Calculated properties

PBEsol on HSE06 geometries gives a W interstitial defect (W(i)) in monoclinic HfO2 (P21/c) (charge -3, spin 1/2, about C1 symmetry, nucleus: Hf with 7 O at 2.10 to 2.27 Å and 1 W at 2.57 Å, 2.57 Å from the atom with the most spin) (remark: hardly checked against measurements for such a metal; this charge is never the stable one; the isotropic part lacks core polarization) an isotropic component of the ¹⁷⁷Hf hyperfine tensor of 34.5 MHz and a ¹⁷⁷Hf anisotropic hyperfine parameter b (A∥ = a + 2b) of 6.11 MHz.